Formula	Space group	System	Method	Result
C2 Si1 W1	No. 186	point defect Ga_Si, Ga doping level: 12.5%	PBE	a 3.134 angstrom; cell length c 11.25 angstrom; average bond length at the dopant site (4 nearest neighbors) 2.075 angstrom; relative change in mean atomic volume 1.530 %
KAuC2N2	R-3	Ba substituting for K (site 1 of 2), 1 in 6	PBE	a 7.579 angstrom; cell length c 26.02 angstrom; average bond length at the dopant site (6 nearest neighbors) 2.825 angstrom; relative change in mean atomic volume -0.609 %
ε-FeSi	P213	Co substituting for Fe, 6.25% Co	PBEsol	a 4.406 angstrom; average bond length at the dopant site (13 nearest neighbors) 2.522 angstrom; relative change in mean atomic volume -0.022 %
C1 In1 Sc1 Ta1	No. 186	biaxially strained by +0.8% in the (0001) plane	PBEsol	a 3.232 angstrom; cell length c 14.58 angstrom